{"formula": "Dy-doped, O-deficient tetragonal ZrO2 (P42/nmc) with Dy on 12.5% of cation sites and compensating vacancies on 3.12% of O sites", "case": "fully relaxed, single Zr28Dy4O62 SQS", "xc": "r²SCAN+rVV10", "average dynamical charge of Dy, Born (transverse) [e]": 4.02, "average dynamical charge of Zr, Born (transverse) [e]": 5.39, "average dynamical charge of O, Born (transverse) [e]": -2.70}
{"formula": "Dy-doped, O-deficient tetragonal ZrO2 (P42/nmc) with Dy on 6.25% of cation sites and compensating vacancies on 1.56% of O sites", "case": "fully relaxed, single Zr30Dy2O63 SQS", "xc": "r²SCAN+rVV10", "average dynamical charge of Dy, Born (transverse) [e]": 4.03, "average dynamical charge of Zr, Born (transverse) [e]": 5.43, "average dynamical charge of O, Born (transverse) [e]": -2.71}